InGa3Al3As7 [R3m], on the lattice of InGa3Al3P7; HSE03+SOC; computed band gap 1.1 eV
LuSbO3 [R3m]; DFT-PBEsol; computed band gap 3.3 eV
stannite CZTS, uniaxial [110] strain of +2.25%, laterally clamped; BEEF-vdW; computed band gap 0.0 eV
stannite Cu2HgGeS4 [I-42m], biaxial ε∥ = -1%, (100) plane; SG4 (remark: doubtful: the gap is so narrow that the bands may be crossed or inverted); computed band gap 0.1 eV [expt.: unstrained Cu2HgGeS4 (high-temperature orthorhombic, Pmn21): band gap = 1.6 eV]
Zr3PtS8 [P-3m1]; DFT (LDA); computed band gap 0.5 eV
RuPtCuAl [F-43m]; DFT-HSE06; computed band gap 0.0 eV
MgCoIrSn [F-43m]; PBEsol+DMFT; computed band gap 0.0 eV
CoIrNi2Si4 [Pmm2]; DFT-r2SCAN; computed band gap 0.0 eV
HfTi2Cr2N5 [R3m], R3m order with 30% unlike pairs; DFT-PBEsol (remark: not the ground state); computed band gap 0.0 eV
Mg3Sn2S3Te2 [R3m]; DFT-r2SCAN; computed band gap 0.6 eV
Ca3MgZn2N2As2 [Pm]; GLLB-SC; computed band gap 1.3 eV
Mg4Hg2STe5 [P3m1]; DFT-HSE06; computed band gap 0.0 eV